Computed values

Crystal; Symmetry; System; Functional; Remark; Result
monoclinic Cl7 Co2 W1; P2/c, monoclinic; -; r²SCAN+U; -; "largest atomic magnetic moment 2.68 μB; net magnetization 0.25 T; energy of the lowest non-ferromagnetic order relative to the ferromagnetic state -101 meV per magnetic atom"
CsPb6; Fm-3; -; HSE; -; calculated bandgap 1.27 eV
AgInCr4Se8; F-43m; -; r²SCAN; -; ΔE_f -0.78 eV/atom
orthorhombic Mn1 O3 V1; Pna21, orthorhombic; -; r²SCAN; the magnetic order is undecided; net magnetic moment μ 1.20 Bohr magnetons per atom
cubic Fe1 Zn3; Pm-3m, cubic; -; r²SCAN; -; "largest atomic magnetic moment 2.55 μB; net magnetization 0.50 T; abs((N_↑ − N_↓)/(N_↑ + N_↓)) at E_F 26 %; energy of the lowest non-ferromagnetic order relative to the ferromagnetic state 39 meV per magnetic atom"
orthorhombic Cd1 K2 O2; Pbcn, orthorhombic; -; r²SCAN+rVV10; -; "shear elastic modulus 18 GPa; elastic modulus 49 GPa"
cubic B6 K1; Pm-3m, cubic; -; r²SCAN; -; incompressibility 139 GPa
HfTa3O6; R-3; no spin; GGA-PBE; -; calculated bandgap 1.12 eV
hexagonal Ac1 Cu1 Sn1; P63/mmc, hexagonal; -; r²SCAN; -; average volume per atom 27.4 Å^3/atom
tetragonal Al2 P1 Rb1 S6; I422, tetragonal; -; r²SCAN; -; incompressibility 13 GPa
orthorhombic K1 Se6 U2; Immm, orthorhombic; -; r²SCAN; -; ΔE_f -1.39 eV/atom
Sm2MgSi2; P4/mbm; -; r²SCAN; 4f moments left out; net magnetic moment μ 0.00 Bohr magnetons per atom